Simulation summary

compound & space group & system & functional & remark & result \\
\hline
Ag2 Cd1 Mg1 & Fm-3m & r2SCAN structure & r²SCAN + spin-orbit coupling & - & ρ₀λ product (constant mean free path approximation) 9.40 ×10⁻¹⁶ Ω m² \\
PdH & Fm-3m & r2SCAN structure & DFT (PBEsol) & the lattice has imaginary phonons at 295 K in one or more functionals & ρ₀λ product (constant mean free path approximation) 8.87 ×10⁻¹⁶ Ω m² \\
Laves phase CsBi2 & Fd-3m & r2SCAN structure & hybrid DFT (HSE06) & without dispersion, so weakly bound layers or chains may lie too far apart & ρ₀λ product (constant mean free path approximation) 15.6 ×10⁻¹⁶ Ω m² \\
AlB2-type ZrB$_{2}$ & - & r2SCAN structure & hybrid DFT (HSE06) & - & ρ₀λ product along a (constant mean free path approximation) 22.0 ×10⁻¹⁶ Ω m²; resistivity–mean free path product for transport along c, constant-λ approximation 23.7 ×10⁻¹⁶ Ω m²; ρλ product (constant mean free path, from the direction-averaged conductivity) 22.5 ×10⁻¹⁶ Ω m² \\